DFT results

Q: What does HSE06 give for rhombohedral Pb2YPaS6 (R3, #146)?
A: The theoretical direct band gap is 2.86 eV, the theoretical band-gap energy (incl. SOC) is 2.44 eV and the theoretical min. direct gap (incl. SOC) is 2.61 eV.

Task: estimate the r2SCAN result for tetragonal V7Ga (I4/mmm, #139).
Answer: interband contribution to ε2 at 0.5 eV 101, interband contribution to ε2 at 0.75 eV 48, interband contribution to ε2 at 1 eV 47, interband contribution to ε2 at 1.25 eV 57, interband contribution to ε2 at 1.5 eV 34 and interband contribution to ε2 at 2 eV 22

Q: What does r2SCAN+rVV10 give for triclinic C12H14ClNO2S (P-1, #2)?
A: The electron band mass is 6.30 m_0.

Task: estimate the HSE06 result for cubic InRh5S8 (F-43m, #216).
Answer: theoretical direct band gap 0.85 eV

Task: estimate the r2SCAN result for Th3HgC (Pm-3m).
Answer: Th 6d orbital occupancy per atom 2.8, occupied Th 6d band centre relative to EF -1.90 eV, Th 5f orbital occupancy per atom 0.5, occupied Th 5f band centre relative to EF -1.58 eV, Hg 5d orbital occupancy per atom 9.8 and occupied Hg 5d band centre relative to EF -7.19 eV

Q: What does r2SCAN+U shifted to the HSE06 gap give for monoclinic SrV(PO4)2 (C2/m, #12)?
A: The direct optical absorption onset E_onset at 1 μm⁻¹ is 3.90 eV, the theoretical optical absorption onset relative to Eg is 0.76 eV, the direct optical absorption onset E_onset at 10 μm⁻¹ is 4.10 eV, the direct absorption coefficient at 589 nm is 0.00 per μm and the limiting efficiency of a 0.5-micrometre-thick solar cell based on the direct absorption spectrum is 0.8 %.

Q: What does r2SCAN give for orthorhombic Ba4Cu3In (Pmm2, #25)?
A: The interband contribution to ε2 at 0.5 eV is 52, the interband contribution to ε2 at 0.75 eV is 29, the interband contribution to ε2 at 1 eV is 21, the interband contribution to ε2 at 1.25 eV is 19, the interband contribution to ε2 at 1.5 eV is 19 and the interband contribution to ε2 at 2 eV is 11.

Task: estimate the r2SCAN result for tetragonal Pt6AuAl (P4/mmm, #123).
Answer: modulus of rigidity (G) 56.5 GPa, E-modulus 157 GPa, Poisson's ratio (μ) 0.39, crystallographic density Dx 19 g/cc, bulk modulus B 241 GPa and AU 0.87

Q: What does r2SCAN give for tetragonal AgZn2GaS4 (I-42m, #121)?
A: The electron band mass is 0.20 m_0.

Task: estimate the r2SCAN+rVV10 result for C10H8O6Pb (C2/c).
Answer: theoretical direct band gap 4.28 eV and theoretical band-gap energy (incl. SOC) 4.22 eV

Task: estimate the r2SCAN result for tetragonal Sr2LaZn (P4mm, #99).
Answer: interband contribution to ε2 at 0.5 eV 53, interband contribution to ε2 at 0.75 eV 37, interband contribution to ε2 at 1 eV 41, interband contribution to ε2 at 1.25 eV 22, interband contribution to ε2 at 1.5 eV 24 and interband contribution to ε2 at 2 eV 12

Q: What does r2SCAN+U shifted to the HSE06 gap give for orthorhombic MgCdCo2F8 (Cmmm, #65)?
A: The direct optical absorption onset E_onset at 1 μm⁻¹ is 5.84 eV, the theoretical optical absorption onset relative to Eg is 1.35 eV, the direct optical absorption onset E_onset at 10 μm⁻¹ is 7.03 eV, the direct absorption coefficient at 589 nm is 0.00 per μm and the limiting efficiency of a 0.5-micrometre-thick solar cell based on the direct absorption spectrum is 0.0 %.